Computed values

| Compound | System | Theory | Remark | Electronic energy of the singlet relative to the triplet [eV] |
|---|---|---|---|---|
| gaseous SBr⁺ | triplet, cation of: sulfur monobromide | r2SCAN-D4//ωB97X-D3(BJ) | the singlet is spin-contaminated, so the true gap is probably about twice this | 0.30 |
| gaseous TiOCl⁻ | triplet, anion of: chlorooxotitanium | ωB97M-V//ωB97X-D3(BJ) | the singlet is spin-contaminated, so the true gap is probably about twice this | 0.12 |
| gaseous VCl2⁺ | triplet, cation of: vanadium dichloride | B2GP-PLYP-D3(BJ)//ωB97X-D3(BJ) | the singlet is spin-contaminated, so the true gap is probably about twice this | 0.40 |
| gaseous CrO2F⁻ | triplet, anion of: fluorodioxochromium | B2GP-PLYP-D3(BJ)//ωB97X-D3(BJ) | the singlet is spin-contaminated, so the true gap may differ much | 0.29 |
| gaseous As(SiH3) | name: (silyl)arsenic | ωB97M-V//ωB97X-D3(BJ) | the singlet is spin-contaminated, so the true gap is probably about twice this | 0.33 |
| gaseous MoCl3Br | name: bromotrichloromolybdenum | r2SCAN-D4//ωB97X-D3(BJ) | the singlet is spin-contaminated, so the true gap is probably about twice this | 0.41 |
| gaseous MoCp2H⁺ | triplet, cation of: bis(cyclopentadienyl)hydridomolybdenum | B2GP-PLYP-D3(BJ)//ωB97X-D3(BJ) | the singlet is spin-contaminated, so the true gap is probably about twice this | 0.28 |
| gaseous WH5⁻ | triplet, anion of: tungsten pentahydride | r2SCAN-D4//ωB97X-D3(BJ) | the singlet is spin-contaminated, so the true gap is probably about twice this | 0.20 |
| gaseous CuCp(OH)⁺ | triplet, cation of: (cyclopentadienyl)(hydroxo)copper | ωB97M-V//ωB97X-D3(BJ) | the singlet is spin-contaminated, so the true gap is probably about twice this | 0.11 |
| gaseous NbO⁻ | triplet, anion of: niobium monoxide | ωB97M-V//ωB97X-D3(BJ) | the singlet is spin-contaminated, so the true gap is probably about twice this | 0.37 |
| gaseous Ir(O)H | name: hydridooxoiridium | PBE0-D3(BJ)//ωB97X-D3(BJ) | the singlet is spin-contaminated, so the true gap may differ much | 0.22 |
| gaseous TiEtCl2⁻ | triplet, rearranged, anion of: dichloro(ethyl)titanium | PBE0-D3(BJ)//ωB97X-D3(BJ) | the singlet is spin-contaminated, so the true gap is probably about twice this | 0.27 |